DFT results

double perovskite Ba2MnWO6 [Fm-3m], (110) surface / r2SCAN meta-GGA / DFT-r2SCAN N2 adsorption energy -0.10 eV